When PtNiGeSi [Pmm2] is calculated with PET-OMat-S (machine-learned potential), the bulk modulus K is 149 GPa.

We ran HSE06@PBE on vacancy-ordered double perovskite Cl6Cs2Pb(110) (3.8 Å thick film) and found that its calculated minimum direct energy gap is 2.913 eV.

When nitrogen replacing sulfur (NS) in ordered InSe0.5S0.5 [No. 186] (substituted fraction x = 1/8) is calculated with r2SCAN+D3(BJ), the lattice constant a is 3.926 Å, the unit-cell edge length c is 16.51 Å, the average bond length at the dopant site (3 nearest neighbors) is 2.166 Å and the atomic volume change ΔΩ/Ω0 is -2.170 %.

We ran r2SCAN on a neutral Ti vacancy in WTiC2 [P-6m2] (32-atom cell) and found that its mean radial shift ⟨Δr⟩ of the defect's first neighbours (negative if inward) is -0.019 Å and its max. displacement of host atoms is 0.061 Å.

We ran PBEsol on the (001) surface of CoNiSi2 [P21] (8.8 Å film) and found that its D(E) averaged from about 0.2 eV below to about 0.2 eV above EF is 0.497 states/eV per atom.

When Ag5Au2In2Pd [No. 6] is calculated with PBEsol, the D(E) averaged from about 0.4 eV below to about 0.4 eV above EF is 0.302 states/eV per atom and the AuAg3In–AuPd3In mixing energy (R3m endmembers as reference) is -21.11 meV/atom.

We ran PBEsol on the (11-20) surface of Bh CoPt [P-6m2] (5.4 Å film) and found that its work function φ is 5.05 eV.

When In substituting for Si (site 3 of 4) in GeSi2N4 [Pm] (1 in 8) is calculated with PBEsol (remark: doubtful), the total magnetic moment per cell is 0.002 μB and the maximum spin magnetic moment on a single atom is 0.001 μB.

We ran HSE06+D3(BJ)-ATM on Cs2TiBrICl4 [I4mm] and found that its calculated band gap is 2.23 eV.

We ran PBE+rVV10L on Ca2HfO6Ru [No. 87] and found that its mean atomic volume is 12.3 Å³ per atom.

We ran PBEsol on ordered Sn0.5Si0.5O2(100) [No. 82] (7.9 Å thick film) and found that its surface formation energy is 0.38 J m-2.

When a two-dimensional (2D) nanosheet of MoSe3Te3W2 is calculated with PET-MAD-S 1.6 (machine-learned potential), the maximum phonon frequency at Γ (simulation cell) is 293.8 cm-1.

When niobium replacing tantalum (NbTa) in Hf3Se7TaTe [No. 156] (substituted fraction x = 1/4) is calculated with r2SCAN (remark: doubtful: it includes the strain energy of another functional's geometry), the substitution energy is -0.22 eV.

When the (110) surface of Ti2Cd [I4/mmm] (10.1 Å film) is calculated with PBE, the calculated band gap is 0.00 eV.

When a two-dimensional (2D) nanosheet of GaS is calculated with PBE, the E_vac − E_VBM is 6.29 eV.

We ran HSE06 on a neutral tellurium antisite on the selenium site (TeSe) in ordered Hg0.5Zn0.5Se0.5Te0.5 [No. 160] (calculated in a cell of 28 atoms) and found that its calculated maximum bandgap in the neighbourhood of the Fermi energy is 0.825 eV and its calculated occupied-unoccupied gap is 0.825 eV.

When a sheet of NbSnSeS3 [Pm] (1 layer) is calculated with PET-OMat-S (machine-learned potential) (remark: doubtful: it includes the strain energy of another functional's geometry), the cleavage energy is -0.09 J m-2.

When L12 Pd3Pt [No. 221] is calculated with PBEsol, the Drude plasma energy ħω_p averaged over directions is 7.302 eV, the ⟨ρλ⟩ (orientational average) is 4.167 10⁻¹⁶ Ω m² and the ΔH_mix from the Fm-3m end members Pd and Pt is -22.41 meV/atom.

When a neutral carbon vacancy (VC) (site 4 of 6) in C6Si5Sn [No. 156] (calculated in a cell of 48 atoms) is calculated with PBEsol, the mean radial shift ⟨Δr⟩ of the defect's first neighbours (negative if inward) is 0.007 Å and the max. displacement of host atoms is 0.147 Å.

We ran PBE on a neutral antimony vacancy (VSb) (next to 2 Al and 2 Ga) in ordered Ga0.5Al0.5P0.25Sb0.75 [No. 115] (calculated in a cell of 32 atoms) (remark: doubtful) and found that its total magnetic moment per cell is 0.197 μB and its maximum spin magnetic moment on a single atom is 0.049 μB.

We ran HSE06 on HfS4V [No. 7] and found that its net magnetic moment μ is 0.17 μB per atom.

When a (101) film of NiCu (about 8 Å thick ({111} on the underlying cubic axes), with Ru for the outermost Cu) is calculated with LDA, the average distance from each atom to its closest neighbor is 2.433 Å, the geometric thickness (center to center of the outermost atoms) is 6.892 Å and the separation between a replacement atom and the closest atom in the rest of the thin film is 2.450 Å.

When tellurium replacing arsenic (TeAs) in zinc-blende AlAs (substituted fraction x = 1/16) is calculated with PBEsol, the calculated maximum bandgap in the neighbourhood of the Fermi energy is 1.149 eV and the calculated occupied-unoccupied gap is 0.000 eV. Experimentally, undoped AlAs (F-43m) has a band gap of 2.2 eV (298 K).

When ordered Ge0.5Si0.5O2(100) [No. 65] (12.3 Å thick film) is calculated with PBEsol+D3(BJ), the E_vac − E_VBM is 8.03 eV.